{"compound": "palladium mercury rhodium oxide (PdHgRh2O6)", "space_group": "Cmmm, no. 65", "system": "substitutional sulfur on the oxygen site (SO) (2-fold site), 1 in every 18 substituted", "method": "r²SCAN", "density of states within about 0.4 eV of the Fermi level [states/eV per atom]": 0.625}